Compound, System, Method, Change in outward dipole moment per cell from the initial surface to the transition state [e Å], Hirshfeld (stockholder) charge of the reacting fluorine atom in the activated complex [e], Hirshfeld (stockholder) charge of the reacting oxygen atom in the activated complex [e], "Shift in the out-of-plane dipole per cell relative to the pre-step surface (positive toward vacuum, after reaction and loss of any volatile product) [e Å]"
Ge(110) surface with each topmost Ge atom bonded to one H atom, "etch step (*Ge)(*GeH)2GeF + HF(g) + H2O(g) → (*Ge)(*GeH)GeF2 + *GeH2 + H2O(g) (HF breaking the Ge-Ge chain bond, with H2O as the proton's relay), 1.36 nm² surface cell", r2SCAN+rVV10, -0.06, -0.26, -0.19, -0.08